First-principles data

With DFT-PBEsol, we obtain for ScLaSi [No. 139] an elastic constant C33 of 129.0 GPa, an elastic constant C44 of 11.36 GPa, a Poisson's ratio (Hill average) of 0.329, a longitudinal speed of sound in a polycrystal of 4.486 km/s, a transverse speed of sound in a polycrystal of 2.266 km/s and an elastic Debye temperature of 261.0 K.